Calculated properties

DFT (PBEsol) predicts that the (110) face of GaSn2Bi (I-42d) (t_film = 4.5 Å) (remark: doubtful) has a work function of 4.13 eV.
DFT (r2SCAN) gives the (100) surface of GaAl2As3 (Pmn21) (6.0 Å film) a surface energy of 0.86 J/m².
hybrid DFT (HSE06) predicts that Ba2SrGaO (P4/mmm) has a bulk modulus of 35 GPa.
DFT (PBEsol) gives Os substituting for Ru in MgRu2Ge2 (I4/mmm) (1 in 10) a density of states within about 0.4 eV of the Fermi level of 0.380 states/eV per atom.
PET-OMat-S (machine-learned potential) gives LaYFe2CGe2 (Cm) a bulk modulus of 97 GPa.
optB88-vdW gives a 2D sheet of Nb2Se3 a density of states within about 0.4 eV of the Fermi level of 0.420 states/eV per atom.
HSE12s gives Cu_Al⁰ in Sc4Ag2CuAl (R-3m) (32-atom simulation cell) a density of states within about 0.4 eV of the Fermi level of 0.582 states/eV per atom.
DFT (LDA) gives S_Sb in AuSnSb (P2_13) (1-in-8 replacement) a density of states within about 0.4 eV of the Fermi level of 0.407 states/eV per atom.
DFT (r2SCAN) gives the (11-20) face of LaTlSSe (R3m) (t_film = 10.7 Å) an ionization potential of 4.33 eV.
GFN1-xTB (tight binding) predicts that RuSi15Ge16 (I-43m) has a calculated gap between filled and empty levels of 0.195 eV.
HISS+SOC predicts that Sb_Sn in Ti2Sn (P6_3/mmc) (x_Sb = 25%) has a density of states within about 0.4 eV of the Fermi level of 0.456 states/eV per atom.
DFT (r2SCAN) predicts that the (100) face of YMn2PN (Cmcm) (t_film = 3.6 Å) has a net magnetic moment of 1.80 μB per atom.
hybrid DFT (HSE06) predicts that the (100) face of AlBAs2 (P-4m2) (t_film = 9.1 Å) has an electron affinity of 4.44 eV.
DFT (PBEsol) predicts that luzonite (Cu3AsS4) has a density of states within about 0.4 eV of the Fermi level of 0.274 states/eV per atom.
DFT (r2SCAN) gives Ca2MnSbO6 (C2/m) (remark: not the ground state) a lattice constant a of 9.639 Å, a lattice constant b of 5.398 Å and a lattice constant c of 5.394 Å.
DFT (r2SCAN) gives Rh_Zr⁰ in ZrRhAs (P31m) (27-atom simulation cell) a density of states within about 0.4 eV of the Fermi level of 0.520 states/eV per atom.
DFT (r2SCAN) gives TiZnGa (P63/mmc) a density of states within about 0.2 eV of the Fermi level of 0.373 states/eV per atom.
non-SCC DFTB (tight binding) gives the (110) surface of stishovite (SiO2) (P42/mnm) (8.9 Å film) a surface energy of 0.68 J/m². Experiment gives SiO2 (phase not stated) a mean surface energy of 0.307 J/m² (silica).
MS-B86bl gives the (100) surface of CSi7 (C2/m) (11.2 Å film) a work function of 4.35 eV.
DFT (PBEsol) predicts that the (10-11) face of zinc metagermanate ilmenite (t_film = 16.5 Å) has an electron affinity of 5.37 eV.
HSE03 predicts that Mn2Co4ZnIn (P4/mmm) has a density of states within about 0.4 eV of the Fermi level of 0.445 states/eV per atom, a spin polarisation near the Fermi level of -44.96 % and a largest spin moment on one atom of 3.804 μB.
hybrid DFT (HSE06) gives P_Al⁰ (site 4 of 5) in InAl5P3Sb3 (P3m1) (48-atom simulation cell) a calculated gap between filled and empty levels of 0.000 eV.
WC predicts that La2Cu4Zn3In (P-4m2) has a density of states within about 0.4 eV of the Fermi level of 0.672 states/eV per atom.
DFT (PBEsol) predicts that FeCo3Ni3 (P6_3/m) has a formation energy of -0.05 eV per atom.